Calculations on the (110) surface plane of Cr8Ru (I4/mmm) (d_slab = 12.1 Å) with HSE12 yield a calculated bandgap of 0.00 eV.
Calculations on the (110) surface of Mg2Zn3Ga4 (Fmmm) (4.4 Å film) with HSE06 yield a calculated bandgap of 0.00 eV.
With MACE-MPA-0 (machine-learned potential), we obtain for the (001) surface plane of Nb3WMo8 (Immm) (d_slab = 4.7 Å) a γ_surf of 3.38 J/m^2.
With r2SCAN+rVV10, we obtain for the (110) surface plane of CaMgAuAl (C2/m) (d_slab = 8.1 Å) a work function Φ of 4.00 eV.
Calculations on a nitrogen substitutional on boron (site 2 of 2) in β-molybdenum diboride (site fraction 1/16) with r2SCAN+SOC yield an average DOS within approximately ±0.4 eV of the Fermi level of 0.335 states/eV per atom.
Experimentally, HfN (Fm-3m) has a Poisson's ratio of 0.25 (cubic) and a Debye temperature of 421 K (B1, calorimetric, computed per mole of metal atoms only, low-temperature specific heat). Calculations on B1 hafnium(III) nitride with LDA yield a Poisson's ratio (Voigt–Reuss–Hill average) of 0.256, a polycrystalline longitudinal sound velocity of 6.130 km s⁻¹, a S-wave velocity of the polycrystalline material of 3.509 km s⁻¹ and a Debye characteristic temperature from elastic data of 519.5 K.
With r2SCAN, we obtain for ZrPtIn5 (P4/mmm) an average DOS within approximately ±0.4 eV of the Fermi level of 0.423 states/eV per atom.
With r2SCAN+rVV10, we obtain for the (10-10) surface plane of Co5Ni (P-62m) (d_slab = 11.1 Å) a magnetic moment per atom of 1.67 Bohr magnetons per atom.
With HSE06, we obtain for a phosphorus substitutional on sulfur (site 4 of 7) in Cd4Zn3S7 (Imm2) (site fraction 1/14) a substitution energy of 2.75 eV.
Calculations on the (100) surface plane of BaYNO (Pca21) (d_slab = 3.6 Å) with HSE06 yield a γ_surf of 0.76 J/m^2.
Calculations on the (101) surface plane of Nb2Pd (I4/mcm) (d_slab = 9.9 Å) with r2SCAN yield a γ_surf of 2.21 J/m^2.
Calculations on a sheet of TiSnPt2Se8 (Cm) (1 layer) with optB88-vdW (remark: doubtful: it includes the strain energy of another functional's geometry) yield a formation energy of -0.41 eV per atom.
Calculations on FeCo2Pt5Ni2 (P4/mmm) with EAM (force field) yield a bulk modulus of 222 GPa.
With DSH, we obtain for a lutetium substitutional on lanthanum (site 4 of 4) in Ba3La4O9 (R3) (site fraction 1/8) a calculated widest DOS gap near the Fermi level EF of 5.763 eV and a calculated energy gap between occupied and unoccupied states of 5.763 eV.
Calculations on a neutral Nb-on-Ta antisite in TaNbRu5Co (P4/mmm) (32-atom cell, from the pure elements) with mBEEF (remark: doubtful: it includes the strain energy of another functional's geometry) yield an E_form of 0.21 eV.
With PBEsol, we obtain for a neutral missing chlorine atom in CsInVCl6 (P312) (27-atom simulation cell) (remark: not the ground state) a total magnetic moment per cell of 8 μ_B and a largest local spin magnetic moment μ_spin of 2.243 μ_B.
With HSE06, we obtain for Ge substituting for Si (site 4 of 7) in Si6C (I-4m2) (8.33% Ge) an average DOS within approximately ±0.4 eV of the Fermi level of 0.024 states/eV per atom.
Calculations on TiPt3S3Te5 (Cm) with r2SCAN+D3(BJ) yield an average DOS within approximately ±0.4 eV of the Fermi level of 0.230 states/eV per atom.
Calculations on the (11-20) surface plane of TaMo6 (R-3) (d_slab = 5.9 Å) with HSE06 (remark: doubtful: it includes the strain energy of another functional's geometry) yield a γ_surf of 3.57 J/m^2.
With optB88-vdW, we obtain for the (001) surface plane of V4Rh4Co (I4/mmm) (d_slab = 7.3 Å) an average DOS within approximately ±0.2 eV of the Fermi level of 1.397 states/eV per atom.
With HSE12s, we obtain for the (001) surface of TlMnCl3 (Pnma) (14.4 Å film) an E_vac − E_VBM of 7.11 eV.
Calculations on a two-dimensional crystal of In2S3 (diindium trisulfide) (Cm) (3-layer-thick film) with r2SCAN+D3(BJ) (remark: doubtful) yield an E_vac − E_VBM of 6.85 eV.
Calculations on the (11-20) surface plane of Al2WO6 (P-31m) (d_slab = 9.5 Å) with HLE17 yield an E_vac − E_VBM of 9.12 eV.
Calculations on Zr substituting for W in MnP-type WP (Pnma) (1 in 16) with TM yield an average DOS within approximately ±0.4 eV of the Fermi level of 0.456 states/eV per atom.